| Compound | Space group | System | Theory | Remark | Highest Γ-point phonon frequency [1/cm] |
|---|---|---|---|---|---|
| rhombohedral CdMg2S2Se | R3m, rhombohedral | - | r²SCAN | without LO-TO splitting | 345 |
| trigonal CoNi3Cu2 | P-3m1, trigonal | - | PET-OMat-S (machine-learned potential) | without LO-TO splitting | 278 |
| tetragonal CaNiCoC2 | I-4m2, tetragonal | - | HISS | without LO-TO splitting | 621 |
| tetragonal Mg2SnSiN4 | I-4, tetragonal | - | PBEsol+D3 | without LO-TO splitting | 780 |
| triclinic C2Cl16Si6 | P-1, triclinic | - | PET-MAD-S 1.6+D3(BJ) (machine-learned potential) | without LO-TO splitting | 860 |
| orthorhombic Hf2SnGeO8 | Cmmm, orthorhombic | - | MACE-MPA-0 (machine-learned potential) | without LO-TO splitting | 750 |
| monoclinic Nb10Cr | C2/m, monoclinic | - | PBEsol | without LO-TO splitting | 229 |
| tetragonal Hf5Zn2Al | I4/mmm, tetragonal | - | PET-MAD-S 1.6 (machine-learned potential) | without LO-TO splitting | 255 |
| tetragonal ZnIn2GeAs4 | I-42m, tetragonal | - | PET-OMat-S (machine-learned potential) | without LO-TO splitting | 236 |
| hexagonal KPtH3 | P63/mmc, hexagonal | - | HISS | without LO-TO splitting | 1604 |
| orthorhombic Au9Zn2Cu | Cmmm, orthorhombic | - | SevenNet-l3i5 (machine-learned potential) | without LO-TO splitting | 166 |
| Cu3NiAl6 | Amm2 | - | PET-OMat-S (machine-learned potential) | without LO-TO splitting | 342 |
| rhombohedral Pb5Zn2Se2Te5 | R3m, rhombohedral | - | MACE-MPA-0 (machine-learned potential) | without LO-TO splitting | 157 |
| tetragonal Cr3Rh4 | I4/mmm, tetragonal | - | PET-OMat-S (machine-learned potential) | without LO-TO splitting | 303 |
| C3H3IN2O3 | P21/m | at 3 GPa | MACE-MPA-0+D3(BJ) (machine-learned potential) | without LO-TO splitting | 3076 |
| tetragonal Mo3Co4Ni5 | P4/mmm, tetragonal | - | MACE-MPA-0 (machine-learned potential) | without LO-TO splitting | 225 |
| LaCuGa | P63/mmc | - | PET-OMAD-S (machine-learned potential) | without LO-TO splitting | 172 |
| tetragonal Ba2SnGeO6 | P4/mmm, tetragonal | - | PBEsol | without LO-TO splitting | 689 |
| Sc3In2N5 | Immm | - | PBEsol | without LO-TO splitting | 597 |
| ZrTa7 | P4/mmm | - | EAM (force field) | without LO-TO splitting | 193 |
| Sr2SnZr3O9 | P4/mmm | - | MACE-MPA-0 (machine-learned potential) | without LO-TO splitting | 768 |
| triclinic C20H10N4S2 | P-1, triclinic | pressure: 2 GPa | r²SCAN+D3(BJ) | without LO-TO splitting | 3247 |
| trigonal Sn2GeS6 | P-3m1, trigonal | - | rev-vdW-DF2 | without LO-TO splitting | 360 |
| tetragonal YScZn6 | P4/mmm, tetragonal | - | PET-MAD-S 1.6 (machine-learned potential) | without LO-TO splitting | 234 |